Calculated properties

Task: estimate the r²SCAN result for ScTa2Ru3 [P4/mmm] (on the lattice of LaTa2Ru3).
Answer: electronic density of states near the Fermi level (within about 0.2 eV) 0.634 states/eV per atom, intraband plasma frequency ωp (isotropic average) 3.602 eV, basal-plane Drude plasma energy ħω_p 3.172 eV, intraband plasma energy for polarisation parallel to the c axis 4.335 eV, mean ρ0 × λ over crystal directions 15.18 10⁻¹⁶ Ω m² and basal-plane ρλ 23.19 10⁻¹⁶ Ω m²

Task: estimate the DD-r2SCANH result for ZrSHCl [R3m] (-2.4% uniaxial strain along [1-100]).
Answer: computed band gap Eg 3.23 eV

Q: What does PBEsol give for PdSeO4 [C2/c]?
A: The Hill shear modulus is 10.74 GPa, the Hill Young's modulus EH is 27.75 GPa, the Poisson's ratio (Voigt–Reuss–Hill average) is 0.292, the polycrystalline P-wave velocity is 2.893 km/s and the transverse wave speed cT in a polycrystalline solid is 1.569 km/s.

Task: estimate the LAK result for Mg6IrPd2 [P-3m1].
Answer: electronic density of states near the Fermi level (within about 0.2 eV) 0.345 states/eV per atom